Computed values

r2SCAN+rVV10 gives MnVS4 [P2/m] a heat of formation of -0.90 eV per atom.
r2SCAN predicts that Cr$_{2}$RhB$_{2}$ [Immm, orthorhombic] has a relative change in magnetic moment per unit volumetric strain, (dM/M)/(dV/V) of 1.84 and a B of 179 GPa.
r2SCAN predicts that HgInF [P4/nmm] has an unscreened Drude plasma frequency ħω_p of 3.16 eV, a lowest bare plasma energy over all polarisations of 1.61 eV, a lowest plasmon frequency of 0.96 eV, an interband threshold energy E$_{ib}$ of 1.57 eV, an energy width of the transparent range above the plasmon of 0.62 eV and a solar absorptivity of the opaque material of 58 %.
r2SCAN+rVV10 gives KTl$_{5}$Br$_{6}$ [C2/m, monoclinic] an average atomic basin volume of potassium from Bader analysis of 21.6 Å3, an average atomic basin volume of thallium from Bader analysis of 33.1 Å3 and an average atomic basin volume of bromine from Bader analysis of 40.5 Å3.